| Crystal | System | Theory | Remark | Result |
|---|---|---|---|---|
| alpha-quartz SiO₂ | Li interstitial neighboring Si-site C, charge state +1 | DFT-r2SCAN | such values missed their lab check | initial-state Si 2p binding-energy shift from the perfect crystal (mean over 2 atoms 3.6 Å from the defect's centre, the higher in value of 2 sorts there) 1.08 eV; initial-state Si 2p binding-energy shift from the perfect crystal (one atom 3.9 Å from the defect's centre) 1.17 eV |
| non-crystalline InGaZnO₄ formed by cooling at 3 kelvin per picosecond | O atom (neighbours In at 2.16 Å (which has 6 O), In at 2.18 Å (6 O), In at 2.19 Å (6 O); 3.76 Å from the defect) at an O vacancy (charge 0; the missing O was bonded to 2 Ga and 1 Zn; nearest metals Zn at 1.4 Å, Ga at 1.6 Å, Ga at 2.6 Å, Ga at 3.2 Å and Zn at 3.5 Å) | LAK ΔSCF on r2SCAN geometries | not checked against measurements; a learned potential made the glass | core-level O 1s binding-energy shift (relative to its element's mean in the defect-free film) -0.78 eV |